{"formula": "HgMoIr2", "sg": "P4/mmm", "xc": "DFT-HSE06", "density of states within about 0.2 eV of the Fermi level [states/eV per atom]": 0.410, "mean Fermi velocity [10⁵ m/s]": 7.924}
{"formula": "chalcopyrite-type CuPN2", "case": "+1.6% isotropic strain within the (100) plane", "xc": "vdW-DF-cx", "energy relative to the unstrained cell [meV/atom]": 4.598, "mean in-plane stress, positive in tension [GPa]": 4.663}